Crystal & Symmetry & Case & Method & Remark & Result \\
\hline
α-cristobalite SiO$_2$(101) with 4.9 Q³ silanols/nm² & - & C atom (in a molecule with no bond to the surface; bonded to 2 H, O and C; one of 2 alike) of intact adsorbed ethylene glycol, coverage 0.61 per nm² & r²SCAN ΔSCF on r²SCAN+rVV10 geometries & not checked against measurements & core-level C 1s binding-energy shift (relative to C bonded to 2 H, O and C in gaseous glycol, a mean over 2 such atoms) 0.14 eV; initial-state part of the C 1s shift (relative to C bonded to 2 H, O and C in gaseous glycol, a mean over 2 such atoms) 0.93 eV; final-state (screening) part of the C 1s shift (relative to C bonded to 2 H, O and C in gaseous glycol, a mean over 2 such atoms) -0.79 eV \\
H-terminated Si(100)-(2×1) (one H per dimer atom) & - & band of the bend of CH bonded to two C and Hf (the 6th highest in wavenumber of 6 such; 2 modes per cell) at the reacting site after the step Si-H* + Hf(MeCp)2Me(OMe) → Si-Hf(MeCp)2(OMe)* + CH4, 1.2 nm² cell & PBEsol & not checked against measurements; the product may have lower forms; rough, from few k-points & integrated IR absorption intensity per cell, summed over both in-plane polarisations 210 km/mol \\
Li$_2$Sn$_5$ & P4/mbm & r2SCAN structure & r²SCAN + SOC + Boltzmann transport with a constant mean free path & not checked against measurements & three-axis average of the transverse orbital MR at a field-mean free path product of 100 T nm 8.3 %; three-axis average of the transverse orbital MR at a field-mean free path product of 1000 T nm 150 %; orbital LMR at B × MFP = 100 T nm (mean of three axes) 3.2 %; orbital LMR at B × MFP = 1000 T nm (mean of three axes) 39 % \\
reaction Si$_3$H$_8$* → SiH$_3$SiHSiH$_3$* + H* on Si-terminated MnP-type RhSi(011) (axes b < a < c) precovered with 8.8 Cl per nm² & - & 1.58 nm² cell & rev-vdW-DF2 & this method missed its lab check on clean surfaces' barriers; an adsorbed state may be short-lived; the barrier may be far too high, as the path may not begin at the reactant's lowest pose; the layer rearranges into a higher form than its reference, and a lower one may exist; the barrier may be too low, as DFT didn't follow the whole path & activation barrier for the back reaction starting from separately adsorbed products 2.00 eV \\
hydroxylated monoclinic HfO$_2$(-111) surface (terminal OH 2.3 nm⁻², bridging OH 2.3 nm⁻²) after OH-to-Cl substitution of 0.8 nm⁻² & - & recoil ejection of Hf from the surface, kick along the outward normal to the Hf atom, which has 6 Hf-O and 1 Hf-Cl bonds to the surface and lies 1.91 Å below the highest atom, 1.31 nm² cell at 0 K & HSE06 on r²SCAN geometries & not checked against measurements & vertical dissociation energy for removing a neutral hafnium atom at fixed geometry 25.07 eV \\
amorphous In-Ga-Zn-O (In:Ga:Zn = 4:1:1) & - & O atom (bonded to 2 In and 1 Ga at 1.80 to 2.31 Å), defect-free, quenched sample 6 & LAK on r²SCAN geometries & such values missed their lab check; a learned potential made the glass & ¹⁷O quadrupolar coupling constant C_Q 1.93 MHz \\
aqueous [Fe(C6H5O2)(H2O)4]⁺ & - & octahedral, quintet, ligand bound by 1 phenolic O and 1 phenolic OH, protonated at coordinated phenolic O; ligand, in any protonation state: catecholate & B3LYP-D4/C-PCM with no outer waters & - & computed Fe–O(phenol) bond length 1.978 Å; bond length from Fe to the ligand's phenolic OH 2.289 Å; r$_{min}$(Fe–O$_{water}$) 2.154 Å; maximum Fe–O(water) bond length 2.202 Å \\
H-Ge(111) surface with each top Ge atom singly terminated & - & etch step (*Ge)SiI3 + HF(g) → *GeH + SiI3F(g) (HF breaking the last Si-Ge back bond), 1.25 nm² cell & transition-state theory on HSE06-D3(BJ)//r²SCAN+rVV10 & r2SCAN+rVV10 missed its lab check on barriers; a lower path may exist & base-10 logarithm of the reaction rate in s⁻¹ per unoccupied site, starting from the gaseous reactant at 1 Torr and 25 °C -28.1; base-10 logarithm of the reaction rate in s⁻¹ per unoccupied site, starting from the gaseous reactant at 1 Torr and 250 °C -14.8; base-10 logarithm of the reaction rate in s⁻¹ per unoccupied site, starting from the gaseous reactant at 1 Torr and 600 °C -7.6; log10 of the rate constant in s⁻¹ for reaction from the adsorbed state at 25 °C -22.5; log10 of the rate constant in s⁻¹ for reaction from the adsorbed state at 250 °C -7.9 \\
pristine Ta(110) slab & - & band of the bend of CH bonded to two C and two Ta (mixed with the skeletal bend at CH bonded to two C and two Ta; the 8th highest in wavenumber of 9 such; one mode per cell) at the reacting site after the step RuCp2 → Ru(C5H5)* + C5H5*, 1.2 nm² cell & r²SCAN+rVV10 & the product may have lower forms & fraction of the band's vibrational character from the assigned motion 50 % \\
clean GaN(10-10) surface & - & F atom (bonded to Ga of the surface; F-surface Ga 1.74 Å) of reacted NF3 (split into N2 (with N from the slab, on Ga) and 3 × F (on Ga)), coverage 1.01 per nm² & PBEsol ΔSCF on r²SCAN+rVV10 geometries & not checked against measurements; other products may be lower & F 1s binding energy shift relative to F bonded to N in gas-phase NF$_3$ -5.68 eV \\
gaseous AgO & - & name: silver monoxide & G0W0@ωB97X-D3(BJ)//ωB97X-D3(BJ) & not checked against measurements & binding energy of occupied level 7 counted down from the HOMO, degenerate levels counted once 25.1 eV; binding energy of occupied level 8 counted down from the HOMO, degenerate levels counted once 27.5 eV \\
a-Ga-Zn-O (cation ratio Ga:Zn = 5:1) & - & O atom (bonded to 4 Ga at 1.87 to 2.20 Å), defect-free, quenched sample 4 & r²SCAN with semicore states & such values missed their lab check; a learned potential made the glass; the sign means little, as η is near 1 & ¹⁷O quadrupolar coupling constant C_Q -3.06 MHz \\
AuAl$_2$ & Fm-3m & sodium diffusing by the vacancy mechanism, on Al's site, paired with a vacancy of Al, rich limits set by the pure elements or spontaneous vacancies, ignoring other compounds & optB86b-vdW on r²SCAN geometries & the same calculation in r2SCAN missed its lab check; diffusion in real samples may be far faster & diffusion activation energy at the equilibrium vacancy concentration under Au-rich conditions 1.78 eV; diffusion activation energy at the equilibrium vacancy concentration under Al-rich conditions 2.44 eV \\
BN & - & N PKA, hexagonal BN structure, bonded to 3 B, 192-atom cell at 0 K, at r2SCAN+rVV10's lattice, kicked along [1 -0.55 -0.45 -0.43], 45° from pointing at a bonded neighbour, on a line that passes 0.6 Å from the N atom 5.0 Å ahead, one trajectory after a recoil of 24.8 eV & PBEsol on r²SCAN geometries & not checked against measurements & stored defect energy after relaxation 8.77 eV \\
the reaction Ni(CH2CHCH2)(Cp)* → Ni(Cp)* + CH2CHCH2* on Ni-terminated δ-Ni2Si(100) (axes b < a < c) precovered with 3.8 Cl per nm² & - & 1.05 nm² cell & rev-vdW-DF2 & this method missed its lab check on clean surfaces' barriers; the barrier may be too high, as the path starts above the reactants' lowest state; the layer rearranges into a higher form than its reference, and a lower one may exist; the clean surface's value is doubtful & TS energy shift, covered minus clean surface, gas-referenced 1.27 eV \\
hydroxylated α-Al$_2$O$_3$(0001) surface with 15.3 bridging OH groups per nm² & - & band of the O-H stretch of OH bonded to two Al (one mode per cell) at the reacting site before the step O-SiMe3* + TiCl4 → O-TiCl3* + SiMe3Cl (earlier: SiMe3(NMe2) binds at O-H and loses NMe2 as HNMe2), 1.4 nm² cell & rev-vdW-DF2 & - & mean internuclear distance r of the bonds taking part in the stretch 0.972 Å \\